HSE06+D3(BJ) predicts that interstitially incorporated H close to where an amorphous Al2O3 film meets a single layer of MoS2 (0.4 Å into monolayer MoS2 from interface 1, bonded to 1 O in charge state +1 and to 1 S in charge state -1) (remark: one site in one model; one charge is only metastable; includes a wider rearrangement of the stack; its depth differs with its charge; this method missed its lab check; includes rebonding) has a vertical 0 → +1 transition level above the valence band maximum of monolayer MoS2 of 0.80 eV, a structural relaxation energy after vertical charging, q = 0 to q = +1 of 3.13 eV and a ΔQ (+1/0) of 5.0 amu^½ Å.